First-principles data

## orthorhombic Hg4SeTe3 in Pmn21
r²SCAN+rVV10 results
E_f: -0.17 eV/atom

## beta-MnO2 in P42/mnm
DFT (PBEsol) results
E_f: -1.74 eV/atom
measured: formation enthalpy = -520 kJ/mol (pyrolusite, 298 K)

## cubic AsBr6KRb2 in Fm-3m
r2SCAN meta-GGA results
E_f: -1.36 eV/atom

## Ni3Rh in P63/mmc
r2SCAN meta-GGA results
E_f: 0.02 eV/atom

## rhombohedral Ge3K2MnO8 in R3m
HSE06 hybrid DFT results
E_f: -1.73 eV/atom

## HfGeO4 in I41/a
r2SCAN meta-GGA results
E_f: -2.83 eV/atom

## K2SnO3 in Pnma
r2SCAN meta-GGA results
E_f: -1.78 eV/atom

## Li2IrSn in F-43m
r²SCAN+rVV10 results
E_f: -0.41 eV/atom